Simulation summary

BiZr3F15 (No. 2) by DFT-r2SCAN → theoretical E_g^dir 5.84 eV, theoretical band gap including spin-orbit coupling 5.41 eV
C10H20I2N2O2Si2 (P21/c) by r2SCAN+rVV10 → theoretical E_g^dir 3.58 eV, theoretical band gap including spin-orbit coupling 3.34 eV
thoreaulite (SnTa2O6) by DFT-HSE06 → theoretical E_g^dir 3.09 eV, theoretical band gap including spin-orbit coupling 3.03 eV, theoretical minimum vertical band gap in the presence of SOC 3.05 eV
BiCrUO6 (No. 163) by DFT-HSE06 → theoretical E_g^dir 3.05 eV, theoretical band gap including spin-orbit coupling 2.85 eV